Computed values

| crystal | system | functional | remark | electron-impact TICS at 200 eV [Å²] | electron-impact TICS at 500 eV [Å²] | electron-impact TICS at 1000 eV [Å²] |
|---|---|---|---|---|---|---|
| gaseous PbCl4 | name: lead tetrachloride | binary-encounter-Bethe (BEB) theory on Hartree-Fock orbitals with an ωB97M-V threshold | not checked against measurements; too low, as an outer core shell is left out | 11.2 | 6.37 | 3.81 |